formula; space group; method; result
Ca2YAu3; Cmmm; r²SCAN; "Bader partial charge averaged over Ca sites 1.39 e; Bader partial charge averaged over Y sites 1.73 e; Bader partial charge averaged over Au sites -1.50 e"
Ce3Pb4Sn3; Cmmm; r²SCAN; "per-atom electron population of the occupied Pb(6p) states 2.3; centre of gravity of the occupied Pb 6p states with respect to the Fermi energy -2.34 eV; per-atom electron population of the occupied Sn(5s) states 1.5; centre of gravity of the occupied Sn 5s states with respect to the Fermi energy -7.00 eV; per-atom electron population of the occupied Sn(5p) states 2.5; centre of gravity of the occupied Sn 5p states with respect to the Fermi energy -2.16 eV"
K2NiF5; P4/mmm; r2SCAN+U; hole mass parallel to the c-axis 0.63 m0
RhPdPtSn; Pmmm; r²SCAN; "C11 280 GPa; C12 167 GPa; C13 167 GPa; C22 276 GPa; C23 164 GPa; C33 279 GPa"